DFT results

1. Hf2Pt3Pd3 (#194), neutral Pt-on-Pd antisite (Pt_Pd), 32-site supercell, all Δμ = 0 relative to the elemental phases: PBEsol formation energy E_f -0.23 eV
2. Cu2Ga2SeTe3 (#5), neutral Ga-on-Cu antisite (Ga_Cu), 32-site supercell, all Δμ = 0 relative to the elemental phases: HSE06 (remark: doubtful: it includes the strain energy of another functional's geometry) formation energy E_f 2.24 eV
3. Sr6PtBi2 (P-62m), neutral Sr vacancy (11-fold site), 27-atom cell, from the pure elements: PET-MAD-S 1.6 (machine-learned potential) formation energy E_f 1.20 eV
4. Ba4SrTe5 (R-3m), neutral Sr-on-Ba antisite (site 2 of 2), 30-atom cell, from the pure elements: r2SCAN+SOC (remark: doubtful: it includes the strain energy of another functional's geometry) formation energy E_f 0.23 eV
5. Mg3Sc4Hf (#123), neutral Sc-on-Mg antisite (Sc_Mg) (site 1 of 2), 32-site supercell, all Δμ = 0 relative to the elemental phases: r2SCAN+D3(BJ)-ATM formation energy E_f 0.37 eV
6. GaAlNP (#8), neutral missing P atom (v_P) (site 3 of 3), 36-site supercell, all Δμ = 0 relative to the elemental phases: PBEsol formation energy E_f 2.51 eV
7. Co4GaAl3 (#47), neutral missing Co atom (v_Co) (next to 4 Al and 4 Ga), 32-site supercell, all Δμ = 0 relative to the elemental phases: PBEsol formation energy E_f 0.74 eV
8. HfTi2In (P4/mmm), neutral O interstitial, 32-atom cell, from the pure elements: r²SCAN formation energy E_f -5.50 eV
9. PdAu3Cu2In3 (#189), neutral interstitial B (B_i), 27-site supercell, all Δμ = 0 relative to the elemental phases: PET-MAD-S 1.6 (machine-learned potential) formation energy E_f 1.46 eV
10. Cs3YF6 (#2), neutral missing F atom (v_F) (site 3 of 3), 30-site supercell, all Δμ = 0 relative to the elemental phases: r2SCAN+rVV10 formation energy E_f 6.54 eV
11. IrCoPbO6 (P312), neutral O interstitial, 27-atom cell, from the pure elements: HSE06 (remark: doubtful: it includes the strain energy of another functional's geometry) formation energy E_f 0.52 eV
12. InAlAsSb (P3m1), neutral Al vacancy, 36-atom cell, from the pure elements: BEEF-vdW (remark: doubtful) formation energy E_f 2.41 eV
13. GaAl6As6Sb (#8), neutral missing As atom (v_As) (site 3 of 6), 42-site supercell, all Δμ = 0 relative to the elemental phases: PBEsol formation energy E_f 3.81 eV
14. CdHg2S2Se (C2), neutral Se vacancy, 24-atom cell, from the pure elements: SCAN+rVV10 (remark: doubtful: it includes the strain energy of another functional's geometry) formation energy E_f 1.18 eV
15. In3Ga3P2As4 (#156), neutral missing Ga atom (v_Ga) (site 2 of 3), 48-site supercell, all Δμ = 0 relative to the elemental phases: r²SCAN (remark: doubtful) formation energy E_f 3.46 eV
16. CoPd2Ni9 (#123), neutral missing Pd atom (v_Pd), 48-site supercell, all Δμ = 0 relative to the elemental phases: PET-OMat-S (machine-learned potential) formation energy E_f 1.60 eV